Q: What does PBEsol at r²SCAN's lattice give for N on O's site next to S on O's site in alpha-quartz SiO2 (P3221) (charge +1, C1 symmetry)?
A: The length of the defect's N-S bond is 1.733 Å.